crystal & symmetry & method & states at Fermi level [per eV per atom] \\
\hline
LiV2Cl6 & Pnnm & r2SCAN & 0.319 \\